The reaction CBr4(g) → CBr3* + Br* (dissociative adsorption; CBr3 goes to the In atom and Br to the P atom) at the two atoms of one dimer (bare In and bare P) on adsorbate-free InP(001) in the 2×4 mixed-dimer structure (2.77 nm² slab cell) was studied in r²SCAN+rVV10, where its Bader charge of the reacting In atom at the transition state equals 0.53 e, its Bader charge of the reacting P atom at the transition state equals -0.69 e, its Bader charge of the reacting C atom at the transition state equals -0.07 e and its Bader charge of the reacting Br atom at the transition state equals -0.15 e.